Simulation summary

Task: estimate the HISS result for silver thiophosphate (Ag<sub>3</sub>PS<sub>4</sub>) [#31] ((001)-plane biaxial strain: +1.5%) (remark: without LO-TO splitting).
Answer: highest zone-center phonon frequency 570 cm⁻¹

Task: estimate the MACE-MPA-0 (machine-learned potential) result for TaNbN [P31m] (remark: without LO-TO splitting).
Answer: highest zone-center phonon frequency 577 cm⁻¹

Task: estimate the PET-OMat-S (machine-learned potential) result for In<sub>3</sub>Ga<sub>2</sub>B<sub>2</sub>P<sub>7</sub> [#160] (remark: without LO-TO splitting).
Answer: highest zone-center phonon frequency 707 cm⁻¹

Task: estimate the HSE06 result for beta-MoNi<sub>4</sub> ((001) in-plane biaxial strain of +3%, no out-of-plane cell relaxation) (remark: without LO-TO splitting).
Answer: highest zone-center phonon frequency 233 cm⁻¹